[GGA-PBE] orthorhombic Fe3Co5 (space group Pmm2), Ru at the Fe position (site 3 of 3), 16.7% Ru: a-axis length = 2.868 Å, cell parameter along the b axis = 4.015 Å, lattice parameter c = 8.026 Å, mean distance between the dopant and its 8 nearest neighbours = 2.499 Å, ΔV_atom/V_atom = 1.921 %